compound; symmetry; case; functional; share of the heat-carrying phonons' scattering that is by four-phonon collisions at 300 K by the Boltzmann equation in r2SCAN [%]; free path beyond which half of the heat is carried at 300 K by the Boltzmann equation in r2SCAN [nm]
zinc cyanamide; Fdd2; temperature: 300; r2SCAN+rVV10; 18; 58.1